With r²SCAN on HSE06 geometries, we obtain for Na on Mg's site next to a vacancy of O in MgO [Fm-3m] (charge 0, spin 1/2, about C4v symmetry, nucleus: Mg with 5 O at 2.02 to 2.10 Å, 3.13 Å from the atom with the most spin, mean of 4 alike) a quadrupole coupling eQVzz/h of ²⁵Mg of 5.86 MHz and a net spin on the atom (in its Voronoi cell) of 0.121 electrons. Calculations on a Ga vacancy with added H near the interface of SiO2 on the polar faces of GaN (3.3 Å into the GaN from interface 1, the Ga face, (0001), of GaN against SiO2) with HISS (remark: one site in one model; not checked against measurements) yield a binding energy (positive if bound) relative to a free H atom (charge 0 before and after) of 4.88 eV, a binding energy (positive if bound) relative to a free H atom (charge -1 before and after) of 4.85 eV, a binding energy (positive if bound) relative to a free H atom (charge -2 before and after) of 5.06 eV, a binding energy (positive if bound) relative to a free H atom (Fermi level at mid-gap of GaN) of 4.96 eV and a binding energy (positive if bound) relative to a free H atom (Fermi level at the CBM of GaN) of 3.69 eV. With PBEsol ΔSCF on r²SCAN+rVV10 geometries, we obtain for a surface O atom (bonded to 2 Hf, and to Mo of the adsorbate; 0.1 Å above the adsorbate-free surface's top heavy atom) beside intact adsorbed MoOCl4 on bare monoclinic HfO2(-111) (coverage 0.76 per nm²) (remark: its lab check passed, but had no case like this) a core-level O 1s binding energy (from the vacuum level of the adsorbate-free surface, calibrated to one measured line) of 536.33 eV and a core-level O 1s binding-energy shift (relative to the substrate's own line) of 0.68 eV. With ωB97M-V/SMD//B3LYP-D4, we obtain for F⁻ attack on the Si-Si bond of SiH2-SiH2 in the ring SiH2(SiH2)5 in aqueous solution (amorphous-silicon cluster model) (3 additional explicit water molecules, 1 M etchant, associative pathway, not the lowest path found) (remark: this method missed its lab check; rough, as a constrained structure stands in for a saddle) a Gibbs energy barrier at 25 °C (largest rise from the reactants or any minimum reached first) of 93.1 kJ/mol. With HSE06 on r²SCAN geometries, we obtain for a Ga atom (bonded to 4 O at 1.79 to 1.91 Å) in Ga2O3 in the amorphous phase (defect-free, melt-quenched sample 8) (remark: such values missed their lab check; a learned potential made the glass) a quadrupole coupling C_Q of ⁷¹Ga of 20.6 MHz. Calculations on WS2 [P63/mmc] (2H polytype, in tension along [2-1-10], other stresses relaxed) with r²SCAN+rVV10 yield a true tensile stress (at 1% tensile strain) of 2.32 GPa, a true tensile stress (at 2.5% tensile strain) of 5.48 GPa, a true tensile stress (at 5% tensile strain) of 9.93 GPa, a true tensile stress (at 7.5% tensile strain) of 13.6 GPa, a true tensile stress (at 10% tensile strain) of 16.4 GPa and a true tensile stress (at 12.5% tensile strain) of 18.6 GPa. Calculations on one impact of a neutral 35 eV Ar atom on (111) face of copper, initially clean, with 9.1 Cl per nm² added (impinging along the normal, 0.1 Å off the middle of the widest gap between top atoms, lateral distances 0.09 Å to Cu sitting 0.5 Å below the top and 1.39 Å to Cu sitting 2.5 Å below the top, 0 K slab, depths referenced to the host's top atom (positive below, negative above)) with r²SCAN molecular dynamics (remark: one trajectory, not a mean) yield a kinetic energy of the slab (at 157.1 fs) of 10.13 eV and a kinetic energy of the slab (at 518.8 fs) of 5.44 eV. With r²SCAN+rVV10, we obtain for a w-Al0.67Sc0.33N(0001) capacitor (Mo(110) electrodes, shorted, V = 0) (8 cation planes thick, ordered alloy with zigzag chains of the rarer cation, bcc Mo strained to fit the film, abrupt single-domain model, with Al in place of the metal of the electrode's first plane at its top interface, polarized toward the top interface, at the interface that the polarization points away from) (remark: not checked against measurements; an electrode reconstructed) an areal density of contacts from the film's Sc to the electrode's Mo of 15.7 per nm², a shortest length of contacts from the film's Sc to the electrode's Mo of 2.75 Å and a mean length of contacts from the film's Sc to the electrode's Mo of 3.28 Å. With optB88-vdW on rev-vdW-DF2 geometries, we obtain for an ordered monolayer of the alcohol C18H38O (R-OH → RO* + H*, R = octadecyl, H* on a surface anion) on bare wurtzite ZnO(10-10) (4.47 molecules per nm², 3 per cell) (remark: not checked against measurements; protons moved, so the layer isn't quite the equation's product) a reaction energy per molecule (from the uncoated surface and the gas, negative if favourable) of -3.54 eV. Calculations on antimony substituting for aluminum in aluminum nitride (q = -2) with HSE06 (partly with r²SCAN force constants) + T-matrix (remark: not checked against measurements; the defect's scattering is probably a little low; a charged defect's resonance can depend on the cell's size; from a small supercell, whose images affect the defect strongly) yield a lowest resonant phonon-scattering frequency (sharp or broad, from the scattering phase shifts) of 2.4 THz. Calculations on a Ga atom (bonded to 4 O; 3.56 Å from the defect) at interstitial H (charge -1; as H on metal; nearest metals Ga at 1.6 Å, In at 2.4 Å, In at 3.1 Å, In at 3.3 Å and Ga at 3.6 Å) in amorphous In-Ga oxide (In:Ga = 3:1) with DFT-r2SCAN (remark: such values missed their lab check; a learned potential made the glass; usually not the lowest form at this charge; includes a lasting rearrangement of the glass) yield a quadrupole coupling C_Q of ⁷¹Ga of -15.0 MHz and a field-gradient asymmetry η of 0.80. With r²SCAN+rVV10, we obtain for a free-standing (001) film of 10 cation layers cut from rutile (P42/mnm) TiO2 (2×2 cell, with 2 × (3 O replaced by 2 N) on each face per 84 Å² cell) (remark: not checked against measurements) a spacing between cation layers 7 and 8 (counted from the face with the higher vacuum level) of 1.466 Å, a spacing between cation layers 8 and 9 (counted from the face with the higher vacuum level) of 1.670 Å and a spacing between cation layers 9 and 10 (counted from the face with the higher vacuum level) of 0.924 Å. With harmonic transition-state theory on RPBE//rev-vdW-DF2, we obtain for the elementary step SiHI3* → SiHI2* + I* on δ-phase Ni2Si(100) in the b < a < c axis setting (Ni termination) with Si pre-adsorbed at 15.3 per nm² (1.05 nm² surface supercell) a log10 of the backward rate constant in s⁻¹ (300 °C, per site at unit coverages) of 2.0 and a log10 of the reaction probability per collision from the gas (300 °C) of -10.8. Calculations on an N atom (in C2H6N; bonded to 2 C, and to Zr of the surface; N-C 1.43 to 1.45 Å, N-surface Zr 2.13 Å) of the adsorbed product of the step Hf(NMe2)3* → Hf(NMe2)2* + NMe2* (earlier: Hf(NMe2)4 dissociates at its bond to NMe2) on bare monoclinic-phase ZrO2 (-111) substrate (coverage 0.75 × 10¹⁴ cm⁻²) with r²SCAN+rVV10 (remark: the product may have lower forms) yield a height above the adsorbate-free surface's top heavy atom of 1.0 Å. With B3LYP-D4/C-PCM with no outer waters, we obtain for aqueous [Zr(C2H4NO2)2(OH)3]⁻ (pentagonal bipyramidal, singlet, ligand bound by 2 amine N and 2 carboxyl O; ligand, in any protonation state: glycinate) a highest harmonic wavenumber of 3845 cm-1. With DFT-HSE06, we obtain for a cobalt interstitial defect in 3C-silicon carbide [F-43m, cubic] (+1 charge state with 2 unpaired e⁻) (remark: from a small supercell, whose images affect the defect strongly) a distance from Co to C (the nearest C) of 1.81 Å, a stretching force constant between Co and C (the nearest C) of 16.2 eV/Å², a distance from Co to C (the 2nd to 4th nearest C) of 2.02 Å, a stretching force constant between Co and C (the 2nd to 4th nearest C) of 10.7 eV/Å², a distance from Co to Si (the 3 nearest Si) of 2.23 Å and a stretching force constant between Co and Si (the 3 nearest Si) of 7.4 eV/Å².